O/Nb(110) (single adatom) / r2SCAN+rVV10 / shortest interatomic distance to Nb at the top of the lowest hopping barrier: 1.95 Å / vertical distance above the clean surface's outermost atom at the saddle of the minimum-barrier hop: 1.28 Å / Bader charge at the transition state of the lowest-barrier hop: -1.18 e / Hirshfeld spin moment (absolute value) of the diffusing adatom at the top of the lowest hopping barrier: 0.00 μB